Simulation summary

At the DFT-PBEsol level, a neutral calcium-on-palladium antisite (site 2 of 4) in CaMg$_{2}$Pd$_{9}$ [P4/mmm, tetragonal] (simulation box of 24 atoms) shows a DOS near E$_{F}$ (about ±0.4 eV) of 0.676 states/eV per atom. At the DFT-r2SCAN level, Ga substituting for Sn in Pd9CuSn2 [P4/mmm] (1 in 4) shows a DOS near E$_{F}$ (about ±0.4 eV) of 0.758 states/eV per atom. According to DFT-PBEsol, a copper dopant on a magnesium site in chalcopyrite MgSb$_{2}$Sn (1-in-10 replacement) has a calculated largest E$_{g}$ near the Fermi energy of 0.242 eV and a calculated gap between the highest occupied and lowest unoccupied levels of 0.000 eV. At the SevenNet-l3i5 (machine-learned potential) level, B$_{4}$CaNb(11$\bar{2}$0) [P6/mmm, hexagonal] (4.6 Å slab) shows a specific surface energy of 1.95 J m⁻². According to SCAN+rVV10, Cr$_{5}$Ir [P4/mmm, tetragonal] (remark: doubtful) has a DOS near E$_{F}$ (about ±0.4 eV) of 0.588 states/eV per atom, a spin polarization around the Fermi energy of 48.16 % and a maximum spin magnetic moment on a single atom of 2.066 μ_B. At the DFT-PBEsol level, Ba$_{2}$Ga$_{3}$Sn$_{5}$ [C222, orthorhombic] shows a DOS near E$_{F}$ (about ±0.4 eV) of 0.443 states/eV per atom. According to DFT-PBEsol, a zinc dopant on a cadmium site (site 3 of 3) in Cd$_{5}$MgTe$_{6}$ [P2, monoclinic] (1-in-10 replacement) has a calculated largest E$_{g}$ near the Fermi energy of 0.924 eV and a calculated gap between the highest occupied and lowest unoccupied levels of 0.924 eV. According to DFT-HSE06, O$_{6}$SnSr$_{2}$Ti [Fm$\bar{3}$m, cubic] has a theoretical density of 5.772 g/cm^3, a mean nearest-neighbour distance of 2.127 Å, a lattice parameter a of 7.957 Å, an avg. distance from Ti to its 6 NNs of 1.943 Å and an avg. distance from Sn to its 6 NNs of 2.035 Å. According to r2SCAN+SOC, N$_{4}$UW [P4/mmm, tetragonal] has a V/N of 10.9 A^3/atom. At the r2SCAN0 level, a zinc dopant on a magnesium site in HfMgN$_{2}$ [I4$_{1}$/amd, tetragonal] (1-in-8 replacement) shows a calculated largest E$_{g}$ near the Fermi energy of 2.928 eV and a calculated gap between the highest occupied and lowest unoccupied levels of 2.928 eV. At the DFT-r2SCAN level, a neutral La vacancy (next to 14 Ga and 2 Mg) in Mg2La3Ga9 [C2/m] (28-atom cell) shows a DOS near E$_{F}$ (about ±0.4 eV) of 0.365 states/eV per atom. According to HSE12s, a neutral hydrogen interstitial in AlCr [P4/nmm, tetragonal] (simulation box of 32 atoms) has a DOS near E$_{F}$ (about ±0.4 eV) of 0.334 states/eV per atom.